{"formula": "(0001)-oriented wurtzite Zn₀.₆₇Mg₀.₃₃O between short-circuited carbon-terminated TiC(111) electrodes", "case": "8 cation planes thick, ordered alloy with zigzag chains of the rarer cation, rock-salt TiC strained to fit the film, single domain", "xc": "r2SCAN+rVV10", "remark": "not checked against measurements; the electrode is strained by up to 6.1%; an electrode reconstructed; an interface reacted", "fraction of the bulk out-of-plane polarization retained at the center of the film [%]": 95}
{"formula": "(0001)-oriented wurtzite Al₀.₆₇Sc₀.₃₃N between short-circuited titanium-terminated TiN(111) electrodes", "case": "8 cation planes thick, ordered alloy with zigzag chains of the rarer cation, rock-salt TiN strained to fit the film, single domain, with Si in place of all the outermost cations at its top interface, polarized away from the top interface", "xc": "r2SCAN+rVV10", "remark": "not checked against measurements; the electrode is strained by up to 5.6%; an interface reacted; carriers spilled into the film in r2SCAN+rVV10, so barriers and fields reflect a pinned band edge, not the interface", "fraction of the bulk out-of-plane polarization retained at the center of the film [%]": 111}